Calculated properties

Q: What does DD-PBE0 on HSE06 geometries give for Mo incorporated on the Ga sublattice (Mo_Ga) in beta-Ga2O3 [C2/m, no. 12] (charge 0, spin 3/2, on the Ga site with 6 O at a mean 2.00 Å, about Cs symmetry, nucleus: Mo with 6 O at 2.06 to 2.13 Å, part of the defect and with the most spin) (remark: transition-metal guests' couplings missed their lab check; the orbital term is left out, and may be large)?
A: The isotropic ⁹⁵Mo hyperfine coupling a is 93.2 MHz and the axial ⁹⁵Mo hyperfine coupling b (A∥ = a + 2b) is 1.13 MHz.